Computed values

* In5NP2As2 (R3m, No. 160): DFT-r2SCAN formation energy from the elements -0.2 eV/atom
* AgCaN (P42/mmc, No. 131): DFT-r2SCAN (remark: doubtful) formation energy from the elements -0.4 eV/atom